1. amorphous SiO2 with 4.1 OH per nm², reaction O-H* + Ru(EtCp)2 → O-Ru(EtCp)* + EtCpH (Ru(EtCp)2 = bis(ethylcyclopentadienyl)ruthenium) at a full inhibitor layer of (3-aminopropyl)triethoxysilane (bound by APTES + H* → SiC7H18NO2* + C2H6O; 1.4 per nm²), 1.45 nm² cell: rev-vdW-DF2//r2SCAN+rVV10 (remark: not checked against measurements; one patch of a glass that a learned potential made; the separated products may be too high; the slab has a lower form) reaction energy from the separated reactants to the separated products 1.82 eV
2. aqueous cleavage of the Si-As bond of Si(OH)3-AsH2 (a cluster model of arsenic-doped silicon) by HF, 3 additional explicit water molecules, 1 M etchant, associative mechanism: ωB97M-V/C-PCM//B3LYP-D4 (remark: this method missed its lab check; the change with temperature is unreliable) log10 of the Eyring rate constant per bond (s⁻¹) at 80 °C and 1 M etchant 1.8
3. elementary step CH₃CHCH₂* + * → CH₃CHCH* + H* on Ru(101̄5): rev-vdW-DF2 (remark: not checked against measurements) ΔE_rxn (species adsorbed separately) -0.02 eV
4. reaction MoO(acac)2(OH)* → MoO2(acac)2* + H* on Mo(110), acac: acetylacetonate: RPBE//rev-vdW-DF2 (remark: the program warned about an electronic state) Ea from the adsorbed reactant 1.16 eV
5. zinc-blende GeSi (F4̄3m), Fe_Si center, using elemental reference phases for the atomic chemical potentials: HSE (remark: a hybrid suits this metal reservoir poorly; not checked against measurements) defect formation energy with EF halfway between the VBM and CBM 2.04 eV, most stable charge state with the Fermi level at midgap -1 e, ΔEf(q = 0) with the Fermi energy at the VBM 2.10 eV, ΔEf(q = -1) with the Fermi energy at the VBM 2.59 eV, ΔEf(q = -2) with the Fermi energy at the VBM 3.39 eV
6. a-In–Ga–Zn–O with cation ratio In:Ga:Zn = 1:2:1, In atom (bonded to 5 O at 2.05 to 2.28 Å), defect-free, melt-quenched sample 4: r²SCAN (remark: such values missed their lab check, which had only other elements; a learned potential made the glass) ¹¹⁵In quadrupolar coupling constant C_Q -233 MHz, electric field gradient asymmetry parameter 0.59
7. gas-phase reaction La(Me-amd)3 + H2O → La(OH)(Me-amd)2 + HMe-amd, Me-amd: N,N'-dimethylacetamidinato: ωB97M(2)//PBE0-D3(BJ) (remark: not checked against measurements) molar enthalpy of reaction, Δ_rH_m, at 298 K 8.9 kJ/mol
8. gas-phase dissociation SiMe(OSiH3) → Si(OSiH3) + CH3: PBE0-D3(BJ)//ωB97X-D3(BJ) (remark: not checked against measurements) bond dissociation energy at 0 K 3.07 eV
9. gaseous InCl2(NMe2), name: dichloro(dimethylamido)indium: ωB97X-D3(BJ) ZPE correction 2.298 eV
10. gas-phase ion-pair dissociation e⁻ + SiH(NiPr₂) → Si(NiPr₂)⁺ + H⁻ + e⁻: B2GP-PLYP-D3(BJ)//ωB97X-D3(BJ) (remark: not checked against measurements) thermochemical threshold at 0 K 8.44 eV
11. clean m-HfO₂(1̄11) surface with an adsorbed Ag_5 cluster, lowest total energy among the structures sampled, no cluster-surface reaction: rev-vdW-DF2 (remark: the same calculation in r2SCAN+rVV10 missed its lab check) binding energy per atom relative to isolated adatoms (positive = bound) 1.00 eV, energy required to detach a single atom from the cluster onto the bare surface as an isolated adatom 0.96 eV, formation energy per atom with respect to bulk metal 1.07 eV, average energy per atom needed to remove all atoms of the cluster from the surface to vacuum as free atoms 1.69 eV, E_frag (3 + 2 atoms, fragments adsorbed) 0.77 eV
12. ZrO₂ glass, reaction Zr-O + H2O → Zr-OH + H-O of one molecule with one Zr-O bond, scission of a representative 2.02 Å bond, with 7 O around the attacked zirconium and 3 Zr around the leaving oxygen, whose other bonds lie 107° and 145° from it: PBE0-D3(BJ) on r2SCAN+rVV10 geometries (remark: a learned potential made the glass; the attacked bond doesn't fully break) theoretical transition-state band gap at Γ 5.75 eV, theoretical zone-centre energy gap of the cell at the product geometry 5.81 eV
13. a-Al₂O₃ functionalized with OH at 7.2 groups/nm², C atom (bonded to 3 H and C) of intact adsorbed SiMe3(OEt), adsorbate coverage of 0.90 per nm²: PBEsol ΔSCF on r2SCAN+rVV10 geometries (remark: not checked against measurements; one small patch, and a learned potential made the glass; the surface is metastable, as it has a lower form) core-level C 1s binding-energy shift (relative to C bonded to 3 H and C in gaseous SiMe3(OEt)) -0.10 eV
14. Ir_2/NH-TiN(111) (full NH layer on the next N sites), before reaction with the surface: GGA-PBEsol (remark: the same calculation in r2SCAN+rVV10 missed its lab check; a lower flat form between the capping groups may have been missed; rests on an intact structure that is metastable against reacting with the surface; an idealized termination) energy of the heaped or upright form less the flat-lying form -2.31 eV
15. product complex of the gas-phase silylation CoCp(CO)2 + SiH4 → Co(SiH3)(CO)2 + CpH, singlet state: ωB97X-D3(BJ) Co-C internuclear distance for the bond broken in going from reactants to products 2.00 Å, Co-C Mayer bond order (bond broken by the reaction) 2.20, H-Si internuclear distance for the bond broken in going from reactants to products 4.72 Å, H-Si Mayer bond order (bond broken by the reaction) 0.00, d(Co–Si) for the bond formed by the reaction 2.26 Å, MBO(Co–Si) for the bond formed during the reaction 0.79
16. gaseous AlH2(NHtBu), name: (tert-butylamido)dihydridoaluminium: PBE0-D3(BJ)//ωB97X-D3(BJ) (remark: not checked against measurements; the ion is at best metastable) EA (adiabatic) 0.02 eV, vertical electron detachment energy of the anion 0.69 eV